{"formula": "interstitial O near the a-Al2O3/a-In3GaZn2O8 interface", "case": "in a-Al2O3 1.4 Å from interface 2, nearest neighbours 1 Al + 2 O when q = +2, 3 Al + 1 In when q = -2", "xc": "TASK", "remark": "one site in one model; one charge is only metastable; the same calculation in HSE06 missed its lab check", "transition level above valence band of amorphous In3GaZn2O8 (+2/+1) [eV]": -1.44}
{"formula": "substitutional gallium (Ga_Hf) near the interface in an amorphous HfO2-on-In3GaZn2O8 stack, both layers amorphous", "case": "0.1 Å from interface 1 in a-In3GaZn2O8, coordinated by 6 O", "xc": "TASK", "remark": "one site in one model; a metastable level in HSE06; the glass itself may hold the carrier; the same calculation in HSE06 missed its lab check", "transition level above valence band of amorphous In3GaZn2O8 (0/-1) [eV]": 0.00}